| formula | space group | method | result |
|---|---|---|---|
| MnPbBa2O6 | Fm-3m | GGA-PBE | shear modulus G 74 GPa; modulus of elasticity in tension 185 GPa |
| VHf2N3 | P-3m1 | r²SCAN | E_form -1.69 eV atom⁻¹ |
| Cr2PN3 | Cmc2_1 | r²SCAN | E_form -0.50 eV atom⁻¹ |
| Al2MgC2 | P6_3/mmc | r²SCAN | net magnetization 0.00 μ_B/atom |